Simulation summary

* MoCu7Au8 [I4/mmm], intermediate pair configuration: r2SCAN density of states within about 0.4 eV of the Fermi level 0.363 states/eV per atom, interaction energy of the pair (negative for attraction) -1.380 eV
* CuCoMo2Nb2Ti2 [P-4m2]: optB88-vdW density of states within about 0.4 eV of the Fermi level 0.889 states/eV per atom
* Al4RhRu3 [P4/mmm]: HSE06 (remark: doubtful) density of states within about 0.4 eV of the Fermi level 0.446 states/eV per atom
* W [Pm-3n]: HSEsol density of states within about 0.4 eV of the Fermi level 0.263 states/eV per atom
* Al3Pt12Nb [P4/mmm], point defect V(Pt)⁰ (site 1 of 5), calculated in a cell of 32 atoms: PBEsol density of states within about 0.4 eV of the Fermi level 0.429 states/eV per atom
* Pt5ZrSb [P4/mmm]: r²SCAN+SOC density of states within about 0.4 eV of the Fermi level 0.429 states/eV per atom
* In2Cu3PdZr2 [P-4m2]: HSE06 density of states within about 0.4 eV of the Fermi level 0.214 states/eV per atom
* Al2CuPtTi2 [P-6m2], point defect Hf(Ti), 1 out of 16: HSEsol (remark: doubtful: the cells may differ in a second way, such as a distortion that only some of them made, so their differences needn't come from the stated change) density of states within about 0.4 eV of the Fermi level 0.417 states/eV per atom